LAK run on Sr2Cu2O5 (Pbam), r2SCAN structure, axes c < a < b (remark: it has a gap, or nearly one, in some functional, so may be no metal) finished: ballistic conductance per unit area across the (001) plane = 0.119 ×10¹⁵ S/m², ballistic conductance per unit area across the (100) plane = 0.0677 ×10¹⁵ S/m², ballistic conductance per unit area across the (010) plane = 0.0530 ×10¹⁵ S/m², ballistic conductance per unit area across the (110) plane = 0.0684 ×10¹⁵ S/m², ballistic conductance per unit area across the (101) plane = 0.109 ×10¹⁵ S/m², ballistic conductance per unit area across the (011) plane = 0.115 ×10¹⁵ S/m²
LAK run on YRu2Ge2 (I4/mmm), r2SCAN structure finished: ballistic conductance per unit area across the (001) plane = 0.623 ×10¹⁵ S/m², ballistic conductance per unit area across the (100) plane = 0.449 ×10¹⁵ S/m², ballistic conductance per unit area across the (110) plane = 0.435 ×10¹⁵ S/m², ballistic conductance per unit area across the (101) plane = 0.486 ×10¹⁵ S/m², ballistic conductance per unit area across the (111) plane = 0.441 ×10¹⁵ S/m²
LAK run on Hf2Ge (I4/mcm), r2SCAN structure finished: ballistic conductance per unit area across the (001) plane = 0.522 ×10¹⁵ S/m², ballistic conductance per unit area across the (100) plane = 0.273 ×10¹⁵ S/m², ballistic conductance per unit area across the (110) plane = 0.272 ×10¹⁵ S/m², ballistic conductance per unit area across the (101) plane = 0.462 ×10¹⁵ S/m², ballistic conductance per unit area across the (111) plane = 0.425 ×10¹⁵ S/m²
LAK run on Sr2Pd3P3 (Immm), r2SCAN structure, axes a < b < c finished: ballistic conductance per unit area across the (111) plane = 0.325 ×10¹⁵ S/m²